Task: estimate the DFT (r2SCAN) result for tetragonal La2Pt2In in P4/mbm.
Answer: formation energy -1.16 eV/atom